Compound & Space group & Method & Result & measured \\
\hline
CaPdH2 & P4/mmm & PBEsol, at 300 K with vibrations & volume at 300 K with vibrations by PBEsol 12.07 Å³ per atom & - \\
tetradymite (Bi2Te2S) & R-3m & r2SCAN+rVV10 & formation energy -0.34 eV/atom & - \\
Rb2Ni3S4 & Fmmm & r2SCAN, of the electrons alone, at long wavelengths & refractive index 2.486; birefringence 0.661 & - \\
BOF & Pca21 & r²SCAN & formation energy -2.76 eV/atom & B3O3F3 (phase not stated): formation enthalpy = -2454 kJ/mol (298.15 K, solution calorimetry) \\
YAgSe2 & P-3m1 & r2SCAN+rVV10 & static dielectric constant 20.1 & - \\
Ca3Sn4Te7 & R3 & r2SCAN+rVV10 & density 5.48 g/cm³; energy above competing phases 34 meV/atom; cohesive energy 3.67 eV/atom & - \\
WO3 & R3c & r2SCAN+rVV10 & density 7.47 g/cm³; energy above competing phases 11 meV/atom; cohesive energy 6.56 eV/atom & WO3 (P21/c): density = 7.16 g/cm³, cohesive energy = 2439.8 kJ/mol, or 6.3217 eV per atom (standard enthalpy of atomisation at 298 K) \\
TaWSi & P-62m & r²SCAN & magnetic moment 0.00 μB/atom & - \\